At the PET-OMat-S (machine-learned potential) level, a neutral bromine vacancy (V_Br) in BrCl₅Cs₂Ru in I4mm, no. 107 (36-atom cell, from the pure elements) shows a formation enthalpy of 1.3 eV. According to DFT-PBEsol, the neutral helium interstitial (Heᵢ) in BiInMg₁₄ in P6̄m2, no. 187 (48-atom cell, from the pure elements) has a formation enthalpy of 1.7 eV. At the r2SCAN+SOC level, a neutral N interstitial in PdCu4Sb in F-43m (24-atom cell, from the pure elements) shows a formation enthalpy of 1.9 eV. At the r2SCAN+SOC level, a neutral Hf vacancy in Hf2TiTaN in P4/mmm (40-atom cell, from the pure elements) shows a formation enthalpy of 4.4 eV. According to DFT-r2SCAN, a neutral Sc vacancy in ScZnCrO4 in Imma (28-atom cell, from the pure elements) (remark: doubtful) has a formation enthalpy of 10.3 eV. At the DFT-PBEsol level, a neutral C interstitial in Ti2CGe in R-3m (28-atom cell, from the pure elements) shows a formation enthalpy of 1.6 eV. At the DFT-PBEsol level, neutral antisite sulfur on the platinum sublattice (S_Pt) (next to 1 S and 5 Se) in a sheet of ordered PtS₀.₅Se₁.₅ (24-atom cell, from the pure elements) shows a formation enthalpy of 2.0 eV. At the DFT-r2SCAN level, neutral antisite molybdenum on the nickel sublattice (Mo_Ni) in MoNiP₂Sr in I4̄m2, no. 119 (25-atom cell, from the pure elements) shows a formation enthalpy of 1.1 eV. According to DFT-PBEsol, a neutral aluminum vacancy (V_Al) (site 3 of 5) in AgAl₇Ca₂ in P4mm, no. 99 (40-atom cell, from the pure elements) has a formation enthalpy of 0.9 eV. At the DFT-r2SCAN level, the neutral palladium self-interstitial (Pdᵢ) in Ni₃PdSe₆ in R3, no. 146 (30-atom cell, from the pure elements) shows a formation enthalpy of 0.1 eV. According to rev-vdW-DF2, a neutral palladium vacancy (V_Pd) (next to 4 Cu, 4 Pd and 4 Sn) in CuPd₂Sn in P4/mmm, no. 123 (32-atom cell, from the pure elements) (remark: doubtful: it includes the strain energy of another functional's geometry) has a formation enthalpy of 1.0 eV. At the DFT-PBEsol level, a neutral hafnium vacancy (V_Hf) in AgHfZr₄ in P4/mmm, no. 123 (24-atom cell, from the pure elements) shows a formation enthalpy of 2.3 eV.